* monoclinic GaAl2P2Sb (No. 8), (010) facet, 10.0 Å thick film: MACE-MPA-0 (machine-learned potential) surface energy per unit area 0.62 J/m^2
* cubic Sc-Hf-Ir-Cu compound ScHfIrCu (No. 216), (110) facet, 6.8 Å thick film: r2SCAN+D3(BJ) DOS near E_F (about ±0.2 eV) 0.593 states/eV per atom
* monoclinic In3SbS6 (No. 11), Pb_{Sb} center, on 1 of 4 sublattice sites: r2SCAN+rVV10 substitution energy 0.04 eV
* Ti4CuBi2 (I4/mcm), (101) surface, 8.7 Å film: MACE-MPA-0 (machine-learned potential) surface energy per unit area 1.27 J/m^2